DFT-PBEsol run on TlCr₂ (space group I4/mmm), neutral Tl antisite on the Cr site, 27-atom cell finished: DOS within ~0.4 eV of EF = 0.935 states/eV per atom
DFT-PBEsol run on WSiC₂ (space group P3m1), (11-20) surface, 7.8 Å film (remark: doubtful: it includes the strain energy of another functional's geometry) finished: surface energy σ = 2.22 J m-2
WC run on Pt₃PdSi₄ (space group Amm2), Co replacing Pt (site 2 of 2), 16.7% Co finished: DOS within ~0.4 eV of EF = 0.153 states/eV per atom
PBE+D3(BJ) run on ordered W₀.₅Mo₀.₅Te₂ (space group Pmn2₁), ultrathin sheet, 1 layer finished: formation enthalpy = -0.04 eV per atom
DFT (LDA) run on zinc-blende aluminum arsenide (space group F-43m), (1 1 0) surface, 14.2 Å film finished: electron affinity = 4.69 eV; vs experiment: AlAs (zincblende, F-43m): electron affinity 3.5 eV (298 K)
DFT-PBE run on AlNaGe (space group P4/nmm), (1 0 0) surface, 10.4 Å film finished: computed E_gap = 0.00 eV
DFT-PBE run on ordered Sn₀.₅Si₀.₃₇₅Ge₀.₁₂₅ (space group Cm) finished: bulk elastic modulus = 50 GPa
revTPSS run on cubic magnesium peroxide, neutral Li interstitial, 24-atom cell finished: net spin magnetic moment per cell = 1 μB, maximum site-projected spin moment = 0.137 μB
DFT-PBE run on Hf3TaSSe7, sheet finished: a = 6.376 Å, b = 7.354 Å, mean NN distance = 2.601 Å, vertical height h between the lowest and highest atoms = 3.240 Å, average distance between S and its 3 nearest neighbours = 2.542 Å
PET-OMat-S (machine-learned potential) run on TaVSe8 (space group P422) finished: stiffness matrix element C44 = 25.05 GPa, highest zone-center phonon frequency of the computed cell = 275.9 cm⁻¹
DFT-PBEsol run on 3C-silver finished: bulk elastic modulus = 121 GPa; vs experiment: bulk modulus 100 GPa (fcc)
DFT-HSE06 run on Al2PAs (space group P3m1), under +1.2% of biaxial strain in the (0001) plane finished: computed largest gap near EF = 2.517 eV, computed HOMO-LUMO gap = 2.517 eV